{"compound": "Au3Sn2Bi2", "space_group": "C2/m", "system": "(110) surface, 4.0 Å film", "method": "r2SCAN+SOC", "remark": "doubtful: it includes the strain energy of another functional's geometry", "γ_surf [J/m^2]": 0.5}